Simulation summary

Within HSE06 on r2SCAN geometries, an O atom (bonded to 2 In, 1 Ga and 2 Zn; to 1 In, 1 Ga and 2 Zn without the defect; 2.51 Å from the defect) at an O vacancy holding one H (charge -1; as H on metal; the missing O was bonded to 3 In and 1 Ga; nearest metals Ga at 2.0 Å, In at 2.2 Å, In at 2.3 Å, In at 2.7 Å and In at 3.0 Å) in InGaZnO4 (amorphous, low density, 5.53 g/cm³) (remark: such values missed their lab check; a learned potential made the glass; metals trap two of the electrons, and in HSE06 such forms are almost never as stable as charge +1) is found to have a ¹⁷O quadrupole coupling constant (C_Q) of -0.95 MHz.